low-density a-InGaZnO4 (ρ = 5.24 g/cm³), O atom (bonded to 1 In, 1 Ga and 1 Zn at 1.81 to 2.20 Å), quenched structure 1, no defects; r2SCAN with semicore states (remark: such values missed their lab check; a learned potential made the glass); ¹⁷O quadrupolar coupling constant C_Q 3.36 MHz
the gas-phase dissociation AlFI → AlF + I; CCSD(T)//ωB97X-D3(BJ) (remark: not checked against measurements); bond dissociation energy D_0 1.37 eV
C in place of O in a stack of (001) monoclinic HfO2 between (001) TaN electrodes, 2.2 Å from the outermost atomic plane of the electrode at interface 1, coordinated by 2 Hf and 1 Ta, 7.5×10¹³ cm⁻²; r2SCAN (remark: one site in one model); defect-induced gain in Bader electrons of the electrode -0.61; shortest bond length of the C atom, to Ta 1.95 angstrom; qB(C), the net Bader charge -1.89 e
gas-phase dissociation HfMeF → HfMe + F; r2SCAN-D4//ωB97X-D3(BJ) (remark: not checked against measurements; the spin-orbit correction may lower a closed shell slightly too much); bond dissociation energy D_0 6.95 eV
4H-SiC(0001) with an adlayer of H, neutral Ga atom on Si's site, lateral cell size 0.98 nm²; r2SCAN+rVV10 (remark: a state is metallic, and so sensitive to the k-mesh); change in the cell's outward dipole (with Ga in the third atomic layer, from the slab with Ga in the fifth atomic layer) -0.04 e Å
gaseous OsO3⁻, doublet, anion of: osmium trioxide; ωB97X-D3(BJ); harmonic wave number ν̃ of vibration 1 of 6 in order of increasing energy 143 1/cm; harmonic wave number ν̃ of vibration 2 of 6 in order of increasing energy 199 1/cm; harmonic wave number ν̃ of vibration 3 of 6 in order of increasing energy 299 1/cm; harmonic wave number ν̃ of vibration 4 of 6 in order of increasing energy 866 1/cm; harmonic wave number ν̃ of vibration 5 of 6 in order of increasing energy 907 1/cm; harmonic wave number ν̃ of vibration 6 of 6 in order of increasing energy 1017 1/cm
rutile MgF2, magnesium-site molybdenum (MoMg); r2SCAN with HSE06 band edges (remark: less sure for a partly filled d or f shell; the host's gap may be too narrow); trap level Et − Ev (0/+1) 7.14 eV; donor ionization energy (0/+1) 2.33 eV
amorphous In-Ga oxide (In:Ga = 1:1), Ga atom (bonded to 4 O; 3.56 Å from the defect) at interstitial H (charge +1; as a hydroxyl; nearest metals In at 2.7 Å, In at 2.7 Å, In at 2.7 Å, Ga at 3.0 Å and In at 3.3 Å); HSE06 on r2SCAN geometries (remark: such values missed their lab check; a learned potential made the glass; the sign means little, as η is near 1); C_Q(⁷¹Ga) -23.2 MHz